DFT results

Within r²SCAN+rVV10, the reaction O-H* + MoO2Cl2 → O-MoO2Cl* + HCl at a full inhibitor layer of trimethoxy(propyl)silane (bound by Si(nPr)(OMe)3 + H* → SiC5H13O2* + CH4O; 0.7 per nm²) on SiOCH model surface of methylated a-SiO2 (2.8 Si-CH3/nm², 1.4 OH/nm²) (slab cell with a surface area of 1.45 nm²) (remark: one patch of a glass that a learned potential made; the slab may have a lower form) is found to have a reacting H-Cl distance at the transition state of 1.46 Å, a reacting Mo-O distance at the transition state of 2.01 Å, a reacting O-H distance at the transition state of 1.31 Å and a reacting Mo-Cl distance at the transition state of 2.79 Å.

The reaction O-H* + MoO2Cl2 → O-MoO2Cl* + HCl at a full inhibitor layer of hexanethiol (bound by HexSH + OH* → C6H13S* + H2O; 4.5 per nm²) on a-Al2O3 with a surface OH coverage of 7.2 per nm² (slab cell with a surface area of 1.11 nm²) was studied in r²SCAN+rVV10 (remark: one patch of a glass that a learned potential made; the slab has a lower form), where its reacting H-Cl distance at the transition state equals 1.40 Å, its reacting Mo-O distance at the transition state equals 2.19 Å, its reacting O-H distance at the transition state equals 1.53 Å and its reacting Mo-Cl distance at the transition state equals 2.68 Å.

The reaction N-H* + MoO2Cl2 → N-MoO2Cl* + HCl at a full inhibitor layer of butanoic acid (bound by nPrCOOH + NH2* → C4H7O2* + NH3; 4.3 per nm²) on a-Si3N4 slab terminated by NH2 (4.3 nm⁻²) and NH (4.3 nm⁻²) (slab cell with a surface area of 1.16 nm²) was studied in r²SCAN+rVV10 (remark: one patch of a glass that a learned potential made; the slab has a lower form), where its reacting H-Cl distance at the transition state equals 1.46 Å, its reacting Mo-N distance at the transition state equals 1.98 Å, its reacting N-H distance at the transition state equals 1.42 Å and its reacting Mo-Cl distance at the transition state equals 3.17 Å.